DFT results

| crystal | space group | case | functional | remark | result |
|---|---|---|---|---|---|
| VPd2Au2 | I4/mmm | (110) surface, 5.9 Å film | r²SCAN | - | near-Fermi-level density of states (DOS, window half-width ≈ 0.2 eV) 0.841 states/eV per atom |
| lanthanum ruthenium phosphide (LaRu2P2) | I4/mmm | (101) face, film 7.5 angstroms in thickness | r²SCAN | - | near-Fermi-level density of states (DOS, window half-width ≈ 0.2 eV) 0.743 states/eV per atom |
| Mn-Fe-Co compound MnFe3Co | - | thin film exposing the (010) face, thickness ≈ 8 Å, indices referred to the ordered cell, Pd substituted for the outermost Mn | HSE | - | near-Fermi-level density of states (DOS, window half-width ≈ 0.2 eV) 0.400 states/eV per atom; spin polarisation near the Fermi level -46.31 %; maximum spin magnetic moment on a single atom 3.584 Bohr magnetons |
| ScRhCoIn | F-43m | - | MVS | - | near-Fermi-level density of states (DOS, window half-width ≈ 0.2 eV) 0.311 states/eV per atom; average electron speed at the Fermi level 3.703 10⁵ m/s |
| Sc3Ga | P63/mmc | - | HSE | - | near-Fermi-level density of states (DOS, window half-width ≈ 0.2 eV) 1.265 states/eV per atom |
| titanium bismuth nitride (Ti6Bi2N) | - | thin film exposing the (0001) face, thickness ≈ 14 Å, indices referred to the ordered cell | BEEF-vdW | - | near-Fermi-level density of states (DOS, window half-width ≈ 0.2 eV) 1.255 states/eV per atom |
| Sc-Ru-In compound Sc5Ru4In | P4/mmm | (101) face, film 12.6 angstroms in thickness | GGA-PBEsol | - | near-Fermi-level density of states (DOS, window half-width ≈ 0.2 eV) 0.798 states/eV per atom |
| tin arsenide (SnAs) | I4mm | (100) face, film 7.9 angstroms in thickness | GGA-PBEsol | - | near-Fermi-level density of states (DOS, window half-width ≈ 0.2 eV) 0.589 states/eV per atom |
| Mg-Sc-Hf compound Mg3Sc4Hf | P4/mmm | (110) face, film 9.1 angstroms in thickness | GGA-PBEsol | - | near-Fermi-level density of states (DOS, window half-width ≈ 0.2 eV) 1.410 states/eV per atom |
| Fe2Co3Ge | P-3m1 | (10-10) surface, 10.3 Å film | r²SCAN | - | near-Fermi-level density of states (DOS, window half-width ≈ 0.2 eV) 0.350 states/eV per atom; spin polarisation near the Fermi level -7.55 %; maximum spin magnetic moment on a single atom 3.269 Bohr magnetons |
| CaMg4La5 | P4/mmm | - | GGA-PBEsol | - | near-Fermi-level density of states (DOS, window half-width ≈ 0.2 eV) 1.080 states/eV per atom; VRH shear modulus G 19.13 GPa; VRH Young's modulus 47.87 GPa; elastic modulus C11 46.20 GPa; elastic modulus C12 26.32 GPa; elastic modulus C13 26.88 GPa |
| Nb-Al compound Nb5Al3 | - | thin film exposing the (101) face, thickness of about 11 Å, with substitution of the outermost Nb by Hf | r²SCAN | - | near-Fermi-level density of states (DOS, window half-width ≈ 0.2 eV) 0.837 states/eV per atom |
| Ta-Au compound Ta8Au | I4/mmm | (001) face, film 3.4 angstroms in thickness | HISS | - | near-Fermi-level density of states (DOS, window half-width ≈ 0.2 eV) 0.794 states/eV per atom |
| cadmium mercury oxide (Cd4HgO5) | I4/m | (001) face, film 9.4 angstroms in thickness | GGA-PBEsol | doubtful: the average over energy may be far from the value at the Fermi level itself, and can even change the other way | near-Fermi-level density of states (DOS, window half-width ≈ 0.2 eV) 0.311 states/eV per atom |
| Ba2AuCu | Amm2 | (010) surface, 4.5 Å film | GGA-PBEsol | doubtful | near-Fermi-level density of states (DOS, window half-width ≈ 0.2 eV) 0.678 states/eV per atom |
| Pt5Ag | P4/mmm | (110) surface, 9.8 Å film | MS-PBEl | - | near-Fermi-level density of states (DOS, window half-width ≈ 0.2 eV) 1.460 states/eV per atom |